## Li5AlO4 [Pbca]
r2SCAN results
G: 59 GPa
modulus of elasticity in tension: 146 GPa

## GdLuAl2O6 [Pmn2_1]
r2SCAN results
G: 124 GPa
modulus of elasticity in tension: 311 GPa